cubic Cu₄Pd₁₂S₄Se₃ in I4̄3m; DFT-r2SCAN; theoretical bandgap 0.00 eV
rhombohedral Ba₃O₄Zn in R3̄c; DFT-HSE06; theoretical bandgap 3.48 eV